Calculated properties

- Si(100)-(2×1), with one H on each dimer atom, Si atom (in C4H12NSi; bonded to 2 H and N, and to Si of the surface) of the adsorbed product of the step Si-H* + SiH2(NEt2)2 → Si-SiH2(NEt2)* + HNEt2, coverage 0.85 per nm²: r2SCAN+rVV10 (remark: the product may have lower forms) bond length Si-H 1.49 Å, bond length Si-N 1.71 Å, bond length Si-Si (to the surface) 2.36 Å, height above the adsorbate-free surface's top heavy atom 2.1 Å